We ran RPBE//rev-vdW-DF2 on the elementary step C₂H₂* + * → CHC* + H* on Ir(111) (remark: not checked against measurements) and found that its reaction energy (each species adsorbed separately) is 0.61 eV.
We ran transition-state theory on HSE06-D3(BJ)//r2SCAN+rVV10 on the reaction Cl* + aniline → NHPh* + HCl on β-Si₃N₄(0001) terminated with 6.0 Cl/nm² and 6.0 NH/nm² (1.50 nm² supercell, gas pressure 10 Pa) (remark: r2SCAN+rVV10 missed its lab check on sticking probabilities) and found that its log10 of the net rate per site in s⁻¹, ignoring competing reactions (150 °C) is -18.5, its log10 of the net rate per site in s⁻¹, ignoring competing reactions (250 °C) is -15.3, its log10 of the net rate per site in s⁻¹, ignoring competing reactions (350 °C) is -13.1 and its log10 of the net rate per site in s⁻¹, ignoring competing reactions (450 °C) is -11.5.
We ran scalar-relativistic r2SCAN on an isolated pair of neutral Li and Si atoms (lowest electronic state found) and found that its energy of the next electron configuration found above the lowest (1.3 Å apart) is 0.44 eV, its energy of the next electron configuration found above the lowest (1.4 Å apart) is 0.05 eV, its energy of the next electron configuration found above the lowest (1.5 Å apart) is 0.52 eV and its energy of the next electron configuration found above the lowest (1.6 Å apart) is 0.93 eV.
When Ge-doped t-ZrO₂ (P42/nmc) at 6.25% of cation sites, with dopants filling successive neighbouring cation planes perpendicular to the polar-phase b axis (Zr₃₀Ge₂O₆₄ supercell, zero stress) is calculated with r2SCAN+rVV10, the mean Born effective charge of Ge is 3.79 e, the mean Born effective charge of Zr is 5.44 e and the mean Born effective charge of O is -2.67 e.
When randomly distributed C interstitials in NiSi in Pnma (6.2 for every 100 lattice sites, starting position chosen with an ML potential) is calculated with PBEsol (remark: the interstitials may not be on their most stable site; many defects may have changed form on relaxing; a cell changed shape, which a film might not allow), the density of states at the Fermi level is 0.33 states/(eV atom).
We ran PBE0-D3(BJ) on the gas-phase reaction SF4 → SF3 + F (remark: not checked against measurements) and found that its bond dissociation enthalpy at 298 K is 379.2 kJ/mol and its reaction entropy at 298 K and 1 bar is 161 J/(mol K).
We ran r2SCAN-D4//PBE0-D3(BJ) on gaseous IrCl (remark: spin-orbit coupling is treated only roughly) and found that its energy of the broken-symmetry singlet relative to the triplet is 35.3 kJ/mol.
We ran r2SCAN on 3.12 cat.% Si-doped tetragonal ZrO₂ (P42/nmc) with 1.56% uncompensated O vacancies per O site (unstressed, disorder represented by a single Zr₃₁SiO₆₃ quasirandom cell) (remark: the same calculation in r2SCAN+rVV10 missed its lab check) and found that its energy relative to the polar Pca21 phase is -3.9 meV per formula unit.